Computed values

| compound | space group | theory | remark | E_form [eV per atom] |
|---|---|---|---|---|
| WMoS2Te2 | Pm | LDA | doubtful: it includes the strain energy of another functional's geometry | -0.57 |